Hf2Zr2C3N [#166] by LDA (remark: doubtful: it includes the strain energy of another functional's geometry) → enthalpy of formation -1.41 eV/atom
D019 WCo3 [P63/mmc], (0001) surface, 4.0 Å film by PBE → N(E) within ~0.2 eV of E_F 1.109 states/eV per atom, spin polarization near the Fermi level -68.26 %, largest local spin magnetic moment μ_spin 0.766 μB
ZrTiCoSi2 [I-4m2], Hf substituting for Zr, 1 in 5 by r2SCAN → N(E) within ~0.4 eV of E_F 0.581 states/eV per atom, spin polarization near the Fermi level 36.94 %, total magnetic moment per cell 8.09 μB, largest local spin magnetic moment μ_spin 1.192 μB
B2NP(11-20) slab [#156], 5.8 Å film by LDA (remark: doubtful: it includes the strain energy of another functional's geometry) → γ_surf 0.08 J m⁻²
rock-salt HfN [Fm-3m], P substituting for N, 1 in 16 by LDA → N(E) within ~0.4 eV of E_F 0.295 states/eV per atom
CdIn2O4 [#141], Sb_Cd center, 1 in 4 by optB88-vdW (remark: doubtful: it includes the strain energy of another functional's geometry) → substitutional energy 1.56 eV
GdYBr6 [#5], nanosheet, 2 layers by PBE+D3(BJ) → ionization potential (IP) 7.39 eV
Sb2S3 [#166], nanosheet, 1 layer by r2SCAN+rVV10 (remark: doubtful: it includes the strain energy of another functional's geometry) → enthalpy of formation -0.26 eV/atom
chalcopyrite CuInSe2(110) slab, 6.2 Å film by PBE+D3 → electron affinity (EA) 4.28 eV [measured: CuInSe2 (chalcopyrite, I-42d): electron affinity = 4.6 eV (300 K)]
zinc blende GaP(110) slab [#216], 11.7 Å film by PBE → γ_surf 0.75 J m⁻² [measured: surface energy = 1.5 J/m² (single crystal, (110) face, indentation bend fracture)]
ordered PtGe0.25Si0.75 [#6] by SevenNet-0 (machine-learned potential) → average volume per atom 15.9 Å³ per atom
WTiSe4, nanosheet by r2SCAN → work function φ 5.62 eV
HfSiC2 [P3m1], As substituting for C (next to 1 Si), 1 in 16 by LAK → total magnetic moment per cell 1 μB, largest local spin magnetic moment μ_spin 0.155 μB
PdAu(11-20) slab [#166], 8.6 Å film by PET-MAD-S 1.6 (machine-learned potential) → γ_surf 1.45 J m⁻²
Ge4SnSiN8 [R3m] by r2SCAN → calculated band gap 2.03 eV
Al12P9Sb2As [#8], neutral P_Al center (site 8 of 8), 24-atom cell by HSE06@PBE → calculated largest gap near E_F 0.372 eV, calculated energy separation between the highest filled and lowest empty states 0.372 eV